Calculated properties

1. Fe-Pd-In compound FePd6In (P4/mmm): PET-OMat-S (machine-learned potential) E_f -0.27 eV per atom
2. Ga4TeSe3 (P3m1): LDA E_f -0.47 eV per atom
3. Ge3SiO8 (C2/m): SevenNet-l3i5+D3(BJ) (machine-learned potential) E_f -1.96 eV per atom
4. ZnC2S4 (P21/c): r2SCAN+D3(BJ) E_f -0.04 eV per atom
5. SnSSe (P21/m): r2SCAN+rVV10 (remark: doubtful: it includes the strain energy of another functional's geometry) E_f -0.52 eV per atom
6. magnesium lead oxide (MgPbO2) (Amm2): PBE+D3(BJ) E_f -1.64 eV per atom
7. cadmium mercury sulfide (Cd5HgS6) (P3m1): PBEsol E_f -0.57 eV per atom
8. B4N3P (Imm2): LDA (remark: doubtful: it includes the strain energy of another functional's geometry) E_f -0.72 eV per atom
9. Ba2TiTaO6 (P4/mmm): LDA E_f -3.68 eV per atom
10. Sc4InN5 (R-3m): PBE E_f -1.45 eV per atom
11. strontium ruthenium tin oxide (Sr2RuSnO6) (Fm-3m): PBEsol E_f -2.04 eV per atom
12. SrMnSiO4 (P212121): PBE+U E_f -2.98 eV per atom
13. K2LaYTe4 (C2/m): vdW-DF-cx (remark: doubtful: it includes the strain energy of another functional's geometry) E_f -1.47 eV per atom
14. VNbO4 (P-4m2): WC (remark: doubtful: it includes the strain energy of another functional's geometry) E_f -2.42 eV per atom
15. Ga3As2Sb (P2/m): PBEsol E_f 0.00 eV per atom
16. hafnium chromium boride (Hf2Cr3B6) (Cmmm): PBE E_f -0.45 eV per atom
17. Ga-Al-Bi compound GaAlBi2 (P3m1): PBE E_f 0.05 eV per atom
18. InAl2Sb2As (P3m1): r²SCAN E_f -0.30 eV per atom
19. scandium zinc aluminum oxide (ScZnAlO4) (R3m): LDA E_f -3.13 eV per atom
20. Ni2CuAg (Amm2): PET-OMat-S (machine-learned potential) E_f 0.18 eV per atom
21. PtTa4C4Sn (P3m1): MACE-MPA-0 (machine-learned potential) E_f 0.05 eV per atom
22. gallium indium nitride (GaIn3N4) (P3m1): PET-MAD-S 1.6+D3(BJ) (machine-learned potential) E_f -0.25 eV per atom
23. CoPtNi6 (P4/mmm): MACE-MPA-0 (machine-learned potential) E_f -0.03 eV per atom
24. InAl6Sb7 (R3m): PBE E_f -0.15 eV per atom